Computed values

| formula | system | theory | remark | result |
|---|---|---|---|---|
| amorphous gallium-zinc oxide (1:1 Ga:Zn) | O atom (neighbours Ga at 1.87 Å (which has 4 O), Zn at 1.97 Å (4 O), Zn at 2.05 Å (4 O), Zn at 2.07 Å (4 O)), defect-free, quenched sample 7 | r2SCAN ΔSCF | not checked against measurements; a learned potential made the glass | core-level O 1s binding-energy shift (relative to its element's mean in the defect-free film) 0.27 eV |
| amorphous gallium-zinc oxide (2:1 Ga:Zn) | O atom (neighbours Ga at 1.86 Å (which has 4 O), Zn at 1.96 Å (2 O), Zn at 1.98 Å (5 O); 3.47 Å from the defect) at an O vacancy holding one H (charge -1; as H on metal; the missing O was bonded to 2 Ga and 1 Zn; nearest metals Ga at 1.4 Å, Zn at 1.8 Å, Ga at 2.2 Å, Ga at 3.1 Å and Ga at 3.2 Å) | HSE06 ΔSCF on r2SCAN geometries | not checked against measurements; a learned potential made the glass; metals trap two of the electrons; without the cell's charged background, about 0.2 eV higher per unit of positive charge | core-level O 1s binding-energy shift (relative to its element's mean in the defect-free film) -0.57 eV |
| amorphous indium-gallium oxide (3:1 In:Ga) | O atom (neighbours Ga at 1.87 Å (which has 4 O), Ga at 2.12 Å (5 O), In at 2.16 Å (4 O), In at 2.38 Å (5 O); 2.46 Å from the defect) at interstitial H (charge -1; as H on metal; nearest metals In at 1.9 Å, In at 2.0 Å, Ga at 2.7 Å, In at 3.2 Å and In at 3.2 Å) | r2SCAN ΔSCF | not checked against measurements; a learned potential made the glass; usually not the lowest form at this charge; includes a lasting rearrangement of the glass; without the cell's charged background, about 0.2 eV higher per unit of positive charge | core-level O 1s binding-energy shift (relative to its element's mean in the defect-free film) 0.22 eV |
| bare Si(100), with buckled dimers (p(2×2)) | O atom (bonded to H and C) of intact adsorbed phenol, coverage 0.85 per nm² | r2SCAN ΔSCF on r2SCAN+rVV10 geometries | not checked against measurements | core-level O 1s binding-energy shift (relative to O bonded to H and C in gaseous phenol) -0.98 eV; initial-state part of the O 1s shift (relative to O bonded to H and C in gaseous phenol) 0.93 eV; final-state (screening) part of the O 1s shift (relative to O bonded to H and C in gaseous phenol) -1.91 eV |
| fluorinated ZnO(10$\bar{1}$0) surface of wurtzite, 11.9 F per nm² | O atom (bonded to H and C, and to Zn of the surface; donating an H bond to F) of intact adsorbed iPrOH, coverage 0.75 per nm² | PBEsol ΔSCF on r2SCAN+rVV10 geometries | not checked against measurements; the surface is metastable, as it has a lower form; a bond of the surface opens | core-level O 1s binding-energy shift (relative to O bonded to H and C in gaseous iPrOH) 1.08 eV |
| metal–insulator–metal stack of o-Hf$_{0.5}$Zr$_{0.5}$O$_2$ with W(001) as both electrodes | O atom (bonded to 2 Hf at 2.09 to 2.10 Å and 2 Zr at 2.16 to 2.49 Å; 2.4 Å from the defect's centre; 3.5 Å into the orthorhombic Hf0.5Zr0.5O2 from the electrode's outer plane that the polarization points towards) at an O vacancy (4.1 Å into the orthorhombic Hf0.5Zr0.5O2 from the electrode's outer plane that the polarization points towards) in a stack | LAK ΔSCF on r2SCAN geometries | atoms' shifts narrowly missed their lab check; one small model of the interface; the shift's zero is unsure by a few tenths of an eV | core-level O 1s binding-energy shift (relative to the mean line 3 to 5.5 Å from the metal in the orthorhombic Hf0.5Zr0.5O2 without the defect) 0.20 eV |
| hydroxylated hexagonal La$_2$O$_3$(0001) surface at a coverage of 10.0 OH nm⁻² | surface O atom (bonded to 2 La, and to Ta of the adsorbate; 0.1 Å above the adsorbate-free surface's top heavy atom) beside the adsorbed product of the step O-H* + Ta(NMe2)5 → O-Ta(NMe2)4* + HNMe2, coverage 0.83 per nm² | r2SCAN ΔSCF on r2SCAN+rVV10 geometries | its lab check passed, but had no case like this; one of several forms of this termination; the surface is metastable, as it has a lower form; the substrate's O line converged slowly; the product may have lower forms; a little less sure, as it converged slowly | core-level O 1s binding-energy shift (relative to the substrate's own line) 0.76 eV; final-state (screening) part of the O 1s shift (relative to the substrate's own line) 0.13 eV |
| HfO$_2$ (monoclinic, (001) orientation) on SiO$_2$ (amorphous) | O atom (bonded to 2 Hf at 1.90 to 1.92 Å with an angle of 141°; 2.7 Å from the defect's centre; 0.7 Å into the monoclinic HfO2 from the interface) at an O vacancy (charge 0; 3.4 Å into the monoclinic HfO2 from the interface) in a stack | r2SCAN ΔSCF on HSE06 geometries | atoms' shifts narrowly missed their lab check; one small model of the interface | core-level O 1s binding-energy shift (relative to the mean line inside the monoclinic HfO2 without the defect) -0.75 eV |
| amorphous indium-zinc oxide (1:1 In:Zn) | O atom (neighbours Zn at 1.93 Å (which has 4 O), In at 2.03 Å (4 O), Zn at 2.05 Å (5 O), Zn at 2.08 Å (4 O); 2.42 Å from the defect) at an O vacancy (charge +2; the missing O was bonded to 2 In and 2 Zn; nearest metals In at 2.4 Å, In at 2.7 Å, Zn at 2.7 Å, Zn at 2.7 Å and Zn at 2.7 Å) | LAK ΔSCF on r2SCAN geometries | not checked against measurements; a learned potential made the glass; without the cell's charged background, about 0.2 eV higher per unit of positive charge | core-level O 1s binding-energy shift (relative to its element's mean in the defect-free film) 0.70 eV |
| clean m-HfO$_2$(001) | O atom (bonded to C; 3.7 Å above the adsorbate-free surface's top heavy atom) of intact adsorbed Mo(CO)6, coverage 0.95 per nm² | r2SCAN ΔSCF on r2SCAN+rVV10 geometries | not checked against measurements; the surface is metastable, as it has a lower form; a bond of the surface opens | core-level O 1s binding-energy shift (relative to O bonded to C in gaseous hexacarbonylmolybdenum) -0.89 eV; initial-state part of the O 1s shift (relative to O bonded to C in gaseous hexacarbonylmolybdenum) -0.04 eV; final-state (screening) part of the O 1s shift (relative to O bonded to C in gaseous hexacarbonylmolybdenum) -0.85 eV |
| clean Ti(0001) | O atom (in CH3O; bonded to C, and to 3 Ti of the surface) of reacted MeOH (split into CH3O (on Ti) and H (on Ti)), coverage 0.84 per nm² | r2SCAN ΔSCF on r2SCAN+rVV10 geometries | not checked against measurements; other products may be lower | core-level O 1s binding-energy shift (relative to O bonded to H and C in gaseous MeOH, after adding the adsorbate-free surface's work function) -2.12 eV; initial-state part of the O 1s shift (relative to O bonded to H and C in gaseous MeOH, after adding the adsorbate-free surface's work function) 2.19 eV; final-state (screening) part of the O 1s shift (relative to O bonded to H and C in gaseous MeOH, after adding the adsorbate-free surface's work function) -4.31 eV |
| amorphous indium-zinc oxide (5:1 In:Zn) | O atom (neighbours Zn at 1.92 Å (which has 4 O), In at 2.04 Å (4 O), In at 2.04 Å (5 O); 2.53 Å from the defect) at interstitial H (charge -1; as H on metal; nearest metals In at 1.9 Å, In at 2.0 Å, In at 2.9 Å, Zn at 3.1 Å and Zn at 3.4 Å) | LAK ΔSCF on r2SCAN geometries | not checked against measurements; a learned potential made the glass; usually not the lowest form at this charge; without the cell's charged background, about 0.2 eV higher per unit of positive charge | core-level O 1s binding-energy shift (relative to its element's mean in the defect-free film) -0.52 eV |